## Cu2O(100) with 5.6 bridging OH/nm² (model of native copper oxide), reaction O-H* + HfCl4 → O-HfCl3* + HCl at a full inhibitor layer of acetic acid (bound by AcOH + OH* → C2H3O2* + H2O; 5.6 per nm²), less one molecule per cell,, 1.43 nm² periodic slab, gas held at 10 Pa
transition-state theory on optB88-vdW//r2SCAN+rVV10 results
remark: not checked against measurements; an unconfirmed saddle; with estimated vibrations
activation energy for reaction out of the adsorbed state from the Arrhenius equation at 250 °C: 1.30 eV
log10 of the forward rate constant from the adsorbed state (s⁻¹) at 250 °C: 0.6
lg of the reactive collision probability at the surface at 250 °C: -1.0